Calculations on neutral V_Ru in cubic Nb₆RuIn (Pm3̄, cubic) (32 atoms/cell) with r2SCAN yield a N(E) within ~0.4 eV of E_F of 0.865 states/eV per atom.
With PET-OMAD-S (machine-learned potential), we obtain for orthorhombic Sr₂PdCuAs₄ (Amm2, orthorhombic) a Hill-averaged shear modulus G_H of 26.55 GPa, a Hill Young's modulus E_H of 70.78 GPa, a ν (Hill average) of 0.333, a longitudinal wave velocity of the polycrystalline aggregate of 4.083 km s⁻¹, a v_t (polycrystal) of 2.044 km s⁻¹ and a Debye characteristic temperature from elastic data of 247.2 K.
Calculations on neutral Ge_Sn (site 1 of 6) in monoclinic Sn₃Ge₄ (Cm, monoclinic) (Sn-rich environment, 42 atoms per supercell) with rev-vdW-DF2 (remark: doubtful: it includes the strain energy of another functional's geometry) yield an E_f of -0.3 eV.
With HSE06, we obtain for Pd2Cu7AlSn2 (Imm2) a N(E) within ~0.4 eV of E_F of 0.262 states/eV per atom.
Calculations on a 2D sheet of tetragonal H₄NI (P4/nmm, tetragonal) (1-layer-thick film) with LDA yield a conduction band minimum below the vacuum level of 2.5 eV.
Calculations on the (10-10) surface of Zr2CoGa3 (P63/mmc) (13.5 Å film) with vdW-DF-cx yield a N(E) within ~0.2 eV of E_F of 0.969 states/eV per atom.
Calculations on a (010)-oriented surface of orthorhombic ZrTiN (Pmmn, orthorhombic) (10.3-Å-thick slab) with r2SCAN yield a surface formation energy of 1.8 J m⁻².
Calculations on a (100)-oriented surface of monoclinic CuAl₁₁ (C2/m, monoclinic) (7.2-Å-thick slab) with PBEsol yield a surface formation energy of 0.8 J m⁻².